At the PBEsol level, the (110) surface of Mg2CdZnO4 [P4mm] (4.4 Å film) shows a mean distance to the nearest neighbour of 2.098 Å, a distance between the film's outermost nuclei of 2.470 Å and a shortest distance between two atoms of 2.054 Å.
According to PBEsol, the (001) surface of PdSbSe [P213] (9.5 Å film) has a mean distance to the nearest neighbour of 2.561 Å, a distance between the film's outermost nuclei of 7.815 Å and a shortest distance between two atoms of 2.519 Å.
According to PBE, the (11-20) face of Al<sub>5</sub>P<sub>4</sub>As [No. 160] (film 7.9 angstroms in thickness) has a mean distance to the nearest neighbour of 2.358 Å, a distance between the film's outermost nuclei of 6.653 Å and a shortest distance between two atoms of 2.335 Å.
According to PBE, a 2D form of In<sub>2</sub>TeS has a mean distance to the nearest neighbour of 2.635 Å, a height between the outermost atoms of 3.943 Å, a lattice constant a of 5.967 Å, a lattice constant b of 8.269 Å, a mean distance from S to its 3 nearest neighbours of 2.573 Å and a mean distance from Te to its 3 nearest neighbours of 2.887 Å.
According to PBEsol, the (11-20) face of GaScN<sub>2</sub> [No. 156] (film 10.1 angstroms in thickness) has a mean distance to the nearest neighbour of 1.947 Å, a distance between the film's outermost nuclei of 8.637 Å and a shortest distance between two atoms of 1.858 Å.
According to PBE+D3(BJ), a 2D form of Pt<sub>3</sub>SSe<sub>2</sub>Te<sub>3</sub> [No. 156] (layer count 1) has a mean distance to the nearest neighbour of 2.586 Å, a height between the outermost atoms of 12.68 Å and a lattice constant a of 3.884 Å.
According to PBEsol, the (11-20) face of YLiS<sub>2</sub> [No. 166] (film 3.9 angstroms in thickness) has a mean distance to the nearest neighbour of 2.413 Å, a distance between the film's outermost nuclei of 2.081 Å and a shortest distance between two atoms of 2.372 Å.
At the PBE+D3(BJ) level, a 2D form of SbNbN<sub>2</sub>Cl<sub>2</sub> [No. 160] (layer count 1) shows a mean distance to the nearest neighbour of 2.314 Å, a height between the outermost atoms of 6.606 Å and a lattice constant a of 3.555 Å.
According to r²SCAN, the (100) surface of MoAs2 [C2/m] (7.9 Å film) has a mean distance to the nearest neighbour of 2.564 Å, a distance between the film's outermost nuclei of 6.194 Å and a shortest distance between two atoms of 2.516 Å.
At the PBEsol level, the (110) face of B2 PdAl [No. 221] (film 10.8 angstroms in thickness) shows a mean distance to the nearest neighbour of 2.580 Å, a distance between the film's outermost nuclei of 8.672 Å and a shortest distance between two atoms of 2.533 Å.
According to PBE, the (11-20) face of MoSiC<sub>2</sub> [No. 160] (film 4.7 angstroms in thickness) has a mean distance to the nearest neighbour of 1.879 Å, a distance between the film's outermost nuclei of 3.331 Å and a shortest distance between two atoms of 1.820 Å.
At the PBE level, the (001) face of bcc Fe (film 14.2 angstroms in thickness) shows a mean distance to the nearest neighbour of 2.446 Å, a distance between the film's outermost nuclei of 12.79 Å and a shortest distance between two atoms of 2.437 Å.
At the rVV10 level, a 2D form of GeSb<sub>2</sub>SeTe<sub>3</sub> [No. 160] (2 layers thick) shows a mean distance to the nearest neighbour of 2.971 Å, a height between the outermost atoms of 25.10 Å and a mean spacing of the layers of 13.91 Å.
According to PBEsol, the (001) surface of HfVO4 [P21/c] (10.2 Å film) has a mean distance to the nearest neighbour of 1.879 Å, a distance between the film's outermost nuclei of 9.060 Å and a shortest distance between two atoms of 1.734 Å.
At the r²SCAN+D3(BJ) level, a 2D form of Bi<sub>2</sub>Sb<sub>2</sub>SeTe<sub>5</sub> [No. 6] (2 layers thick) shows a mean distance to the nearest neighbour of 2.943 Å, a height between the outermost atoms of 17.85 Å and a mean spacing of the layers of 10.32 Å.
According to PBE+D3(BJ), a 2D form of Sn<sub>3</sub>S<sub>5</sub>Se [No. 146] (2 layers thick) has a mean distance to the nearest neighbour of 2.595 Å, a height between the outermost atoms of 8.989 Å and a mean spacing of the layers of 5.873 Å.